Computed values

| formula | system | theory | remark | result |
|---|---|---|---|---|
| amorphous mixed oxide of indium, gallium and zinc in the atomic proportions 3:2:1 | O atom (bonded to 2 In and 2 Ga; to 2 In and 1 Ga without the defect; 3.13 Å from the defect) at an O vacancy holding one H (charge -1; as H on metal; the missing O was bonded to 2 In, 1 Ga and 1 Zn; nearest metals Zn at 1.8 Å, Ga at 2.0 Å, In at 2.2 Å, In at 2.6 Å and In at 3.3 Å) | r²SCAN | such values missed their lab check; a learned potential made the glass; it may ionize in a larger cell; metals trap two of the electrons, and in HSE06 such forms are almost never as stable as charge +1; includes a lasting rearrangement of the glass | ¹⁷O quadrupole coupling C_Q (eQV_zz/h) 1.55 MHz; electric-field-gradient (EFG) asymmetry η 0.84 |
| amorphous Ga-Zn oxide (Ga:Zn = 1:2) | O atom (bonded to 2 Ga and 1 Zn; to 2 Ga and 2 Zn without the defect; 2.97 Å from the defect) at an O vacancy holding one H (charge -1; as H on metal; the missing O was bonded to 1 Ga and 3 Zn; nearest metals Ga at 1.7 Å, Zn at 1.9 Å, Zn at 2.1 Å, Zn at 2.3 Å and Ga at 3.5 Å) | LAK on r²SCAN geometries | such values missed their lab check; a learned potential made the glass; metals trap two of the electrons, and in HSE06 such forms are almost never as stable as charge +1 | ¹⁷O quadrupole coupling C_Q (eQV_zz/h) 3.65 MHz |
| amorphous oxide of In and Zn in the atomic ratio 2:1 | O atom (bonded to 3 In and 1 Zn; 3.17 Å from the defect) at an O vacancy (charge 0; the missing O was bonded to 3 In and 1 Zn; nearest metals In at 1.6 Å, Zn at 1.8 Å, In at 2.0 Å, In at 2.9 Å and In at 3.7 Å) | r²SCAN | such values missed their lab check; a learned potential made the glass; includes a lasting rearrangement of the glass | ¹⁷O quadrupole coupling C_Q (eQV_zz/h) -2.26 MHz; electric-field-gradient (EFG) asymmetry η 0.39 |
| amorphous-phase In2O3 | O atom (bonded to 3 In at 2.09 to 2.15 Å), pristine, quenched model 7 | r²SCAN | such values missed their lab check; a learned potential made the glass | ¹⁷O quadrupole coupling C_Q (eQV_zz/h) 3.47 MHz; electric-field-gradient (EFG) asymmetry η 0.63 |
| amorphous In-Ga-Zn oxide (In:Ga:Zn = 2:3:1) | O atom (bonded to 1 In and 2 Ga; 1.95 Å from the defect) at interstitial H (charge +1; as a hydroxyl; nearest metals Ga at 2.5 Å, In at 2.6 Å, Ga at 2.7 Å, In at 2.9 Å and Ga at 2.9 Å) | HSE06 on r²SCAN geometries | such values missed their lab check; a learned potential made the glass | ¹⁷O quadrupole coupling C_Q (eQV_zz/h) -5.12 MHz |
| amorphous oxide of In and Zn in the atomic ratio 1:5 | O atom (bonded to 1 In and 3 Zn at 1.97 to 2.13 Å) (the higher in coupling of 2 such), pristine, quenched model 6 | HSE06 on r²SCAN geometries | such values missed their lab check; a learned potential made the glass | ¹⁷O quadrupole coupling C_Q (eQV_zz/h) 2.41 MHz |
| amorphous In-Ga oxide (In:Ga = 1:2) | O atom (bonded to 3 In and 1 Ga; 2.95 Å from the defect) at an O vacancy holding one H (charge +1; as H on metal; the missing O was bonded to 1 In and 2 Ga; nearest metals Ga at 1.9 Å, In at 2.3 Å, Ga at 2.5 Å, Ga at 2.8 Å and Ga at 3.5 Å) | HSE06 on r²SCAN geometries | such values missed their lab check; a learned potential made the glass | ¹⁷O quadrupole coupling C_Q (eQV_zz/h) 1.62 MHz |
| amorphous oxide of In and Ga in the atomic ratio 1:1 | O atom (bonded to 2 In and 1 Ga; 3.84 Å from the defect) at an O vacancy holding two H (charge +2; as one H on metal and a hydroxyl; the missing O was bonded to 2 In and 2 Ga; nearest metals Ga at 2.0 Å, In at 2.3 Å, Ga at 2.3 Å, In at 3.0 Å and In at 3.3 Å) | r²SCAN | such values missed their lab check; a learned potential made the glass | ¹⁷O quadrupole coupling C_Q (eQV_zz/h) 4.92 MHz; electric-field-gradient (EFG) asymmetry η 0.17 |
| amorphous In-Ga-Zn oxide (In:Ga:Zn = 3:1:1) | O atom (bonded to 3 In and 1 Zn; 3.11 Å from the defect) at interstitial H (charge +1; as a hydroxyl; nearest metals In at 2.6 Å, Ga at 2.7 Å, In at 2.7 Å, In at 2.9 Å and In at 3.0 Å) | LAK on r²SCAN geometries | such values missed their lab check; a learned potential made the glass | ¹⁷O quadrupole coupling C_Q (eQV_zz/h) 2.09 MHz |
| amorphous Ga-Zn oxide (Ga:Zn = 5:1) | O atom (bonded to 3 Ga; 2.71 Å from the defect) at an O vacancy with one H 2.1 Å away (charge -1; as H on metal; the missing O was bonded to 3 Ga; the metals nearest to the vacant site are Ga at 1.5 Å, Ga at 1.6 Å, Ga at 2.1 Å, Ga at 3.2 Å and Zn at 3.3 Å) | HSE06 on r²SCAN geometries | such values missed their lab check; a learned potential made the glass; metals trap two of the electrons | ¹⁷O quadrupole coupling C_Q (eQV_zz/h) 5.41 MHz |
| amorphous In-Ga-Zn oxide (In:Ga:Zn = 4:1:1) | O atom (bonded to 2 In, 1 Ga and 1 Zn; 2.99 Å from the defect) at an O vacancy holding one H (charge -1; as H on metal; the missing O was bonded to 1 In and 2 Ga; nearest metals Ga at 1.6 Å, In at 1.7 Å, Ga at 2.1 Å, In at 3.5 Å and In at 3.6 Å) | HSE06 on r²SCAN geometries | such values missed their lab check; a learned potential made the glass; it may ionize in a larger cell; metals trap two of the electrons, and in HSE06 such forms are almost never as stable as charge +1 | ¹⁷O quadrupole coupling C_Q (eQV_zz/h) 2.77 MHz |
| amorphous In-Zn oxide (In:Zn = 5:1) | O atom (bonded to 3 In and 1 Zn; 3.66 Å from the defect) at interstitial H (charge +1; as a hydroxyl; nearest metals In at 2.6 Å, In at 2.7 Å, In at 2.8 Å, In at 2.9 Å and In at 3.0 Å) | LAK on r²SCAN geometries | such values missed their lab check; a learned potential made the glass | ¹⁷O quadrupole coupling C_Q (eQV_zz/h) -1.87 MHz |
| a-InGaZnO4 model prepared by cooling at 3 K/ps | O atom (bonded to 2 In and 1 Ga; 3.13 Å from the defect) at interstitial H (charge +1; as a hydroxyl; nearest metals In at 2.6 Å, In at 2.6 Å, In at 2.6 Å, Zn at 2.7 Å and Zn at 3.0 Å) | r²SCAN | such values missed their lab check; a learned potential made the glass | ¹⁷O quadrupole coupling C_Q (eQV_zz/h) 4.91 MHz; electric-field-gradient (EFG) asymmetry η 0.22 |
| amorphous oxide of Ga and Zn in the atomic ratio 1:5 | O atom (bonded to 1 Ga and 2 Zn; 2.81 Å from the defect) at an O vacancy holding one H (charge +1; as H on metal; the missing O was bonded to 4 Zn; nearest metals Zn at 1.8 Å, Zn at 1.9 Å, Zn at 2.6 Å, Zn at 2.7 Å and Zn at 3.1 Å) | LAK on r²SCAN geometries | such values missed their lab check; a learned potential made the glass | ¹⁷O quadrupole coupling C_Q (eQV_zz/h) 3.25 MHz |
| amorphous oxide of In and Zn in the atomic ratio 1:3 | O atom (of a hydroxyl; neighbours Zn at 2.01 Å (which has 4 O), In at 2.10 Å (5 O), In at 2.54 Å (6 O); H at 0.997 Å; 1.0 Å from the defect) at interstitial H (charge +1; as a hydroxyl; nearest metals Zn at 2.3 Å, Zn at 2.5 Å, In at 2.8 Å, In at 2.8 Å and In at 3.0 Å) | r²SCAN | such values missed their lab check; a learned potential made the glass; includes a lasting rearrangement of the glass | ¹⁷O quadrupole coupling C_Q (eQV_zz/h) -4.49 MHz; electric-field-gradient (EFG) asymmetry η 0.52 |
| amorphous In-Ga-Zn oxide (In:Ga:Zn = 1:4:1) | O atom (bonded to 1 In and 2 Ga; 2.74 Å from the defect) at an O vacancy holding one H (charge +1; as H on metal; the missing O was bonded to 3 Ga and 1 Zn; nearest metals Ga at 1.8 Å, Ga at 2.0 Å, Ga at 2.4 Å, Zn at 2.6 Å and Ga at 3.6 Å) | HSE06 on r²SCAN geometries | such values missed their lab check; a learned potential made the glass | ¹⁷O quadrupole coupling C_Q (eQV_zz/h) 3.85 MHz |
| amorphous In-Zn oxide (In:Zn = 1:1) | O atom (bonded to 2 In and 1 Zn at 1.94 to 2.13 Å), defect-free, quenched sample 7 | r²SCAN | such values missed their lab check; a learned potential made the glass; the sign means little, as η is near 1 | ¹⁷O quadrupole coupling C_Q (eQV_zz/h) 3.09 MHz; electric-field-gradient (EFG) asymmetry η 0.94 |
| amorphous oxide of Ga and Zn in the atomic ratio 2:1 | O atom (bonded to 2 Ga and 1 Zn; 2.69 Å from the defect) at an O vacancy holding one H (charge +1; as H on metal; the missing O was bonded to 3 Ga; nearest metals Ga at 1.6 Å, Ga at 2.2 Å, Ga at 2.7 Å, Zn at 3.2 Å and Ga at 3.5 Å) | LAK on r²SCAN geometries | such values missed their lab check; a learned potential made the glass | ¹⁷O quadrupole coupling C_Q (eQV_zz/h) 3.76 MHz |
| amorphous mixed oxide of indium, gallium and zinc in the atomic proportions 1:1:4 | O atom (bonded to 4 Zn; 3.53 Å from the defect) at interstitial H (charge -1; as a hydroxyl; nearest metals Zn at 2.3 Å, Zn at 2.5 Å, Zn at 2.5 Å, Zn at 2.6 Å and Ga at 2.9 Å) | HSE06 on r²SCAN geometries | such values missed their lab check; a learned potential made the glass; it may ionize in a larger cell; metals trap two of the electrons, and in HSE06 such forms are almost never as stable as charge +1; includes a lasting rearrangement of the glass; the sign means little, as η is near 1 | ¹⁷O quadrupole coupling C_Q (eQV_zz/h) 1.93 MHz |
| amorphous oxide of In and Zn in the atomic ratio 1:2 | O atom (bonded to 1 In and 3 Zn; 2.82 Å from the defect) at an O vacancy holding one H (charge +1; as H on metal; the missing O was bonded to 2 In and 2 Zn; nearest metals Zn at 1.9 Å, In at 2.0 Å, Zn at 2.3 Å, In at 2.4 Å and Zn at 3.3 Å) | HSE06 on r²SCAN geometries | such values missed their lab check; a learned potential made the glass | ¹⁷O quadrupole coupling C_Q (eQV_zz/h) 1.61 MHz |
| amorphous In-Ga-Zn oxide (In:Ga:Zn = 1:3:6) | O atom (bonded to 1 In, 1 Ga and 1 Zn at 1.81 to 2.11 Å), defect-free, quenched sample 6 | HSE06 on r²SCAN geometries | such values missed their lab check; a learned potential made the glass | ¹⁷O quadrupole coupling C_Q (eQV_zz/h) 4.72 MHz |
| amorphous In-Ga-Zn oxide (In:Ga:Zn = 1:2:1) | O atom (bonded to 2 In and 2 Ga; 2.37 Å from the defect) at an O vacancy with two H 2.2 and 4.7 Å away (charge +2; as one H on metal and a hydroxyl; the missing O was bonded to 2 In, 1 Ga and 1 Zn; the metals nearest to the vacant site are Zn at 2.0 Å, Ga at 2.1 Å, In at 2.5 Å, In at 2.9 Å and Ga at 3.2 Å) | LAK on r²SCAN geometries | such values missed their lab check; a learned potential made the glass | ¹⁷O quadrupole coupling C_Q (eQV_zz/h) -3.29 MHz |
| amorphous In-Ga oxide (In:Ga = 2:1) | O atom (bonded to 2 In and 1 Ga; 3.23 Å from the defect) at an O vacancy (charge +2; the missing O was bonded to 4 In; nearest metals In at 2.2 Å, In at 2.4 Å, In at 2.6 Å, In at 2.7 Å and In at 3.5 Å) | r²SCAN | such values missed their lab check; a learned potential made the glass | ¹⁷O quadrupole coupling C_Q (eQV_zz/h) 3.65 MHz; electric-field-gradient (EFG) asymmetry η 0.86 |
| amorphous oxide of In and Ga in the atomic ratio 1:5 | O atom (bonded to 3 Ga; 3.56 Å from the defect) at interstitial H (charge -1; as H on metal; nearest metals Ga at 1.7 Å, Ga at 1.8 Å, Ga at 2.7 Å, Ga at 3.2 Å and Ga at 3.2 Å) | r²SCAN | such values missed their lab check; a learned potential made the glass; usually not the lowest form at this charge | ¹⁷O quadrupole coupling C_Q (eQV_zz/h) 5.69 MHz; electric-field-gradient (EFG) asymmetry η 0.81 |
| amorphous In-Ga-Zn oxide (In:Ga:Zn = 5:1:6) | O atom (bonded to 1 In, 1 Ga and 2 Zn at 1.86 to 2.18 Å), defect-free, quenched sample 5 | HSE06 on r²SCAN geometries | such values missed their lab check; a learned potential made the glass | ¹⁷O quadrupole coupling C_Q (eQV_zz/h) 3.32 MHz |
| amorphous mixed oxide of indium, gallium and zinc in the atomic proportions 10:1:1 | O atom (neighbours Zn at 1.88 Å (which has 4 O), In at 2.08 Å (6 O), Zn at 2.11 Å (5 O), In at 2.40 Å (6 O); 2.57 Å from the defect) at interstitial H (charge -1; as H on metal; nearest metals Zn at 1.8 Å, In at 1.9 Å, In at 2.9 Å, In at 3.3 Å and In at 3.4 Å) | HSE06 on r²SCAN geometries | such values missed their lab check; a learned potential made the glass; the structure isn't a minimum in HSE06; usually not the lowest form at this charge | ¹⁷O quadrupole coupling C_Q (eQV_zz/h) -1.97 MHz; electric-field-gradient (EFG) asymmetry η 0.51 |
| amorphous mixed oxide of indium, gallium and zinc in the atomic proportions 1:3:2 | O atom (bonded to 2 Ga and 1 Zn; 2.66 Å from the defect) at an O vacancy (charge +2; the missing O was bonded to 1 In and 2 Ga; nearest metals In at 2.2 Å, Ga at 2.4 Å, Ga at 2.8 Å, Ga at 2.9 Å and Zn at 3.0 Å) | r²SCAN | such values missed their lab check; a learned potential made the glass | ¹⁷O quadrupole coupling C_Q (eQV_zz/h) 3.64 MHz; electric-field-gradient (EFG) asymmetry η 0.39 |
| amorphous In-Ga-Zn oxide (In:Ga:Zn = 2:1:2) | O atom (bonded to 1 In, 1 Ga and 2 Zn; 3.36 Å from the defect) at an O vacancy holding one H (charge +1; as H on metal; the missing O was bonded to 2 In and 1 Zn; nearest metals In at 2.1 Å, Zn at 2.5 Å, Zn at 2.6 Å, In at 2.7 Å and Zn at 3.2 Å) | LAK on r²SCAN geometries | such values missed their lab check; a learned potential made the glass | ¹⁷O quadrupole coupling C_Q (eQV_zz/h) 1.85 MHz |
| amorphous oxide of Ga and Zn in the atomic ratio 1:1 | O atom (bonded to 1 Ga and 3 Zn at 1.90 to 2.08 Å), pristine, quenched model 4 | r²SCAN | such values missed their lab check; a learned potential made the glass | ¹⁷O quadrupole coupling C_Q (eQV_zz/h) 1.70 MHz; electric-field-gradient (EFG) asymmetry η 0.54 |
| amorphous mixed oxide of indium, gallium and zinc in the atomic proportions 2:1:1 | O atom (bonded to 1 In, 1 Ga and 1 Zn; to 2 In, 1 Ga and 1 Zn without the defect; 3.07 Å from the defect) at interstitial H (charge +1; as a hydroxyl; nearest metals Zn at 2.5 Å, In at 2.6 Å, Zn at 2.7 Å, Ga at 2.9 Å and Zn at 2.9 Å) | HSE06 on r²SCAN geometries | such values missed their lab check; a learned potential made the glass; includes a lasting rearrangement of the glass | ¹⁷O quadrupole coupling C_Q (eQV_zz/h) 4.37 MHz |
| amorphous mixed oxide of indium, gallium and zinc in the atomic proportions 2:1:3 | O atom (bonded to 2 In, 1 Ga and 1 Zn; 2.75 Å from the defect) at an O vacancy holding one H (charge -1; as H on metal; the missing O was bonded to 2 In and 1 Ga; nearest metals Ga at 2.0 Å, In at 2.4 Å, In at 2.4 Å, Zn at 3.1 Å and Ga at 3.1 Å) | HSE06 on r²SCAN geometries | such values missed their lab check; a learned potential made the glass; it may ionize in a larger cell; metals trap two of the electrons, and in HSE06 such forms are almost never as stable as charge +1; includes a lasting rearrangement of the glass | ¹⁷O quadrupole coupling C_Q (eQV_zz/h) -3.35 MHz |
| amorphous-phase Ga2O3 | O atom (bonded to 3 Ga at 1.84 to 1.97 Å), pristine, quenched model 6 | r²SCAN | such values missed their lab check; a learned potential made the glass | ¹⁷O quadrupole coupling C_Q (eQV_zz/h) 7.15 MHz; electric-field-gradient (EFG) asymmetry η 0.47 |